DFT results

When a sheet of SnSe (-2% biaxial strain in its plane) is calculated with PET-OMat-S (machine-learned potential), the lowest q = 0 optical phonon frequency ν_opt (minus sign if imaginary) is 15.62 cm^-1.

We ran SevenNet-0 (machine-learned potential) on MoNiSi in F4̄3m and found that its lowest q = 0 optical phonon frequency ν_opt (minus sign if imaginary) is 188.4 cm^-1.

We ran PBE on LuH₂Cl in P6/mmm and found that its lowest q = 0 optical phonon frequency ν_opt (minus sign if imaginary) is 37.83 cm^-1.

We ran PBE+D3(BJ) on ordered Sn₀.₅Ge₀.₅F₄ in C2/m and found that its lowest q = 0 optical phonon frequency ν_opt (minus sign if imaginary) is -191.4 cm^-1.